Computed values

Compound, Space group, Case, Theory, Remark, Result
AgAlPbSe4, I-4, -, r²SCAN, -, CBM effective mass 0.15 m₀
S6Se4Sn4V, No. 156, -, rVV10, -, lattice parameter a 3.753 angstrom; lattice parameter c 29.33 angstrom; mass per unit volume 4.800 g cm⁻³; nearest-neighbor distance averaged over all atoms 2.632 angstrom
La8P4SSe2, No. 12, -, SCAN+rVV10, -, average DOS within approximately ±0.4 eV of the Fermi level 0.534 states/eV per atom
Mg4Li3Ge, R-3m, -, rMS-RPBEl, -, atomic volume 20 A^3/atom
Ca2LaO6Ta, No. 148, -, SevenNet-l3i5 (machine-learned potential), -, modulus of rigidity (Hill average) 58.02 GPa; E_VRH 149.8 GPa; elastic stiffness c11 219.3 GPa; elastic stiffness c12 99.40 GPa; elastic stiffness c13 68.07 GPa; elastic stiffness c33 178.4 GPa
C2Cr3N4Nb3, No. 156, -, MACE-MPA-0 (machine-learned potential), -, atomic volume 10 A^3/atom
O3SrZn2, No. 71, -, rigid-ion Morse (force field), without LO-TO splitting, maximum zone-center phonon frequency (no LO-TO splitting) 644 cm-1
AuSb2U, No. 129, (001) in-plane biaxial strain of +2%, r2SCAN+SOC, -, average DOS within approximately ±0.4 eV of the Fermi level 0.741 states/eV per atom; highest spin moment of any atom 2.362 μ_B; maximum absolute m_orb over all atomic sites 1.779 μ_B